DFT results

We ran DFT (PBEsol) on the band of the bend of OH bonded to two Al and Zn (the 3rd highest in wavenumber of 3 such; 2 modes per cell) at the reacting site after the step O-SiMe3* + ZnEt2 → O-ZnEt* + SiMe3Et (earlier: SiMe3(NMe2) binds at O-H and loses NMe2 as HNMe2) on hydroxylated α-Al2O3(0001) (15.3 bridging OH/nm²) (1.4 nm² supercell) (remark: such values missed their lab check in r2SCAN+rVV10; another conformer than in r2SCAN+rVV10; the product may have lower forms) and found that its harmonic band position averaged over modes with intensities as weights is 851 1/cm. When an O atom (in C6H15O3Ti; bonded to H and Ti; accepting an H bond from O, donating an H bond to O) of the adsorbed product of the step O-Ti(OiPr)3* + H2O → O-Ti(OH)(OiPr)2* + iPrOH (earlier: Ti(OiPr)4 binds at O-H and loses OiPr as iPrOH) on a-Ta2O5 (4.7 OH/nm²) (coverage 0.79 × 10¹⁴ cm⁻²) is calculated with HSE06 ΔSCF on r2SCAN+rVV10 geometries (remark: not checked against measurements; one small patch, and a learned potential made the glass; the surface is metastable, as it has a lower form; the product may have lower forms), the O 1s BE shift from O with 2 bonded H neighbors in H2O vapor is -4.51 eV. When the reaction Cu(PEt3)* + PEt3(g) → Cu(PEt3)2* at a top Cu atom (originally bonded to 3 Cl) on (110) CuCl surface (surface unit cell of 1.60 nm²) is calculated with RPBE//r2SCAN+rVV10 (remark: not checked against measurements; the whole slab distorted, so it may not be the real surface), the reaction energy of ligand uptake is -0.15 eV. We ran RPBE on r2SCAN geometries on the recoil ejection of MoH from the surface of initially bare Mo(110), then modified (added H: 7.2 per nm²) (kick along the outward normal to the group MoH as a whole with ligands that it shared with its neighbours, which has 10 Mo-Mo, 1 Mo-H and 2 H-Mo bonds to the surface and whose Mo lies 1.11 Å below the highest atom, 0.84 nm² cell at 0 K) (remark: the same calculation in r2SCAN missed its lab check on differences between elements' cohesive energies) and found that its frozen-fragment dissociation energy for loss of neutral MoH is 8.14 eV. We ran r2SCAN on HSE06 geometries on the complex formed by substitutional carbon on the silicon site and substitutional zirconium on the silicon site in low quartz (SiO2) (charge -1, spin 1/2, about C1 symmetry, nucleus: O with 1 C at 1.31 Å and 1 Zr at 2.00 Å, 1.31 Å from the atom with the most spin) (remark: a lower, rearranged state exists; in a test radical the isotropic part was over 25% off the all-electron value) and found that its ¹⁷O hyperfine coupling (Axx + Ayy + Azz)/3 is -78.0 MHz and its uniaxial hyperfine constant b of the oxygen-17 nucleus (A∥ = a + 2b) is -16.2 MHz. When the reaction Al-N + NH3 → Al-NH2 + H-N of one molecule with one Al-N bond in amorphous Al3O3N (at one 1.91 Å bond picked as typical, with the attacked Al bonded to 1 O and 3 N, and the leaving N to 4 Al at angles of 87°, 113° and 114° to the bond, at the transition state) is calculated with r2SCAN+rVV10 (remark: a learned potential made the glass; other bonds change too; the attacked bond doesn't fully break), the imag. freq. (rest of host fixed) is 319 1/cm, the r(Al_attacked–N_leaving) is 2.09 Å, the Al(attacked)–N(molecule) distance is 2.13 Å, the distance between the N of the molecule and the transferred H is 1.51 Å and the internuclear distance r from the migrating H to the leaving-group N is 1.15 Å. We ran r2SCAN+rVV10 + harmonic transition-state theory on rescaled rev-vdW-DF2 geometries and vibrations on N diffusion from a deeper to a shallower site at Si/Ti-terminated Ti5Si3(0001) (θ_N = 4.2 nm⁻² (2 atoms/cell), least-bound atom, IS: lowest minimum at depth 2.15–4.3 Å, FS: lowest subsurface minimum at depth ≤ 2.15 Å, rest of the adlayer still adsorbed) (remark: not checked against measurements; the slab may have a lower magnetic state) and found that its log₁₀ k (T = 200 °C, k in s⁻¹) is -24.3, its log₁₀ k (T = 300 °C, k in s⁻¹) is -17.8 and its log₁₀ k (T = 400 °C, k in s⁻¹) is -13.2. We ran r2SCAN+rVV10 on the ligand transfer O* + COF2 → O-COF* + F*, which hands F to a top Zr atom (originally bonded to 6 O) on m-ZrO2(-111), clean surface (surface unit cell of 1.33 nm²) (remark: not checked against measurements; the ligand ends on another atom) and found that its reaction energy from the separated reactants to the product is -2.91 eV. We ran LC-ωPBE-D3(BJ)/SMD//B3LYP-D4 with no outer waters on the aqueous conversion of [Cd(CH2N5)(OH)(H2O)4] (distorted octahedral, singlet, ligand bound by 1 ring N) to [Cd(CH2N5)(OH)(H2O)3] (trigonal bipyramidal, singlet, ligand bound by 1 ring N) (balanced by liquid water; ligand, in any protonation state: 5-aminotetrazolate) (remark: not checked against measurements) and found that its standard Gibbs energy change at 25 °C is -5.3 kJ/mol. When substitutional chromium on the hafnium site in HfZrO4 (space group #7) (polar orthorhombic phase, Hf and Zr in alternate (001) planes, charge -1, spin 3/2, about C1 symmetry, nucleus: Zr with 7 O at 2.04 to 2.27 Å, 3.36 Å from the atom with the most spin) is calculated with PBEsol on HSE06 geometries (remark: hardly checked against measurements for such a metal; the isotropic part is numerically unsure by about 3 MHz; the isotropic part lacks core polarization), the ⁹¹Zr isotropic hyperfine coupling constant is -3.34 MHz. When cubic ZnS (F-43m) doped with Br on 6.25% of the S sites (1.6×10²¹ cm⁻³) (periodic dopants in the neutral charge state, lattice vectors of the r2SCAN-relaxed undoped host, spin-orbit effects omitted) is calculated with HSE06 on r2SCAN geometries (remark: not checked against measurements), the electron Fermi energy (EF − Ec) from the unperturbed host band structure at the same carrier concentration is 1.219 eV and the Fermi-level density of states N(EF) for the same number of electrons in rigid host bands is 6.5e+21 per eV per cm³. When a near-interface Si dangling bond backed by three O, SiO2 on Si(001) (3.1 Å into the amorphous SiO2 from interface 1, total charge 0, reaction: Si• + NH3 → Si-NH2 + H) is calculated with r2SCAN+rVV10 (remark: one path at one site in one model; the bonds that change differ from those named; not checked against measurements), the ΔETS vs. DB⁰ + NH3(g) is -0.38 eV. We ran RPBE-D3//r2SCAN+rVV10 on O2 on clean InAs(110) (not dissociated, surface concentration 0.64E14 cm-2) (remark: the same calculation in r2SCAN+rVV10 missed its lab check; a bond of the surface opens) and found that its adsorption energy (negative if bound) is -0.66 eV. When the etch step *NH + HI(g) → I (on 1 Al) + *NH-H (HI splitting its H-I bond) on AlN(10-10), with one F on each top Al and one H on each top N (0.93 nm² cell) is calculated with r2SCAN+rVV10 (remark: charges from the smooth valence density), the net charge of the gas-derived atoms at the transition state from Bader analysis is -0.18 e and the net Bader charge on the atoms originating from the gas, with the products adsorbed is -0.24 e. We ran r2SCAN+rVV10 on polar orthorhombic (Pca21) Hf0.5Zr0.5O2 with Zn on 3.12% of the cation sites and compensating vacancies on 1.56% of the O sites (on a (001) polar-phase template at 0% epitaxial strain, in its own energetically favored orientation, one Zr16Hf15ZnO63 quasirandom configuration) (remark: not checked against measurements) and found that its ΔE relative to the polar Pca2_1 film is 0.0 meV per formula unit. When the complex formed by substitutional magnesium on the indium site and an indium vacancy in c-In2O3 (first In site 6-coordinate by O, mean 2.18 Å, second In site 6-coordinate by O, mean 2.19 Å, spin-only moments 4 μB (charge +2) and 3 μB (charge +1)) is calculated with HSE06 hybrid DFT (remark: the same atoms are lower as another defect; such energies were too low in their lab check), the vertical emission energy for radiative electron capture at charge state +2 is 1.10 eV.